Simulation summary

Crystal & System & Theory & Remark & ⁶³Cu principal hyperfine coupling constant (smallest in magnitude) [MHz] & Middle-magnitude principal ⁶³Cu HFCC [MHz] & ⁶³Cu principal hyperfine coupling constant (largest in magnitude) [MHz] & A$_{iso}$^core(⁶³Cu) [MHz] \\
\hline
germanium (Ge) & substitutional copper, at the measured lattice, charge -1, spin 1, about C3v symmetry, nucleus: Cu with 4 Ge at 2.31 to 2.35 Å, part of the defect and with the most spin & DFT-HSE06 & transition-metal guests' couplings missed their lab check; the ground state is unsure; probably depends on the cell's size; sensitive to the k-mesh; much of the isotropic part may be the PAW potential's error; rough, as it's sensitive to the k-mesh; the orbital term is left out, and may be large & -15.9 & -15.9 & -92.5 & -15.0 \\
baddeleyite-type hafnium oxide & interstitial copper atom paired with substitutional strontium on the hafnium site, charge 0, spin 1/2, about C1 symmetry, nucleus: Cu with 4 O at 1.90 to 1.93 Å and 2 Hf at 2.55 Å, part of the defect and with the most spin & DFT-HSE06 & transition-metal guests' couplings missed their lab check; much of the isotropic part may be the PAW potential's error; the orbital term is left out, and may be large & -122 & -124 & -889 & -191 \\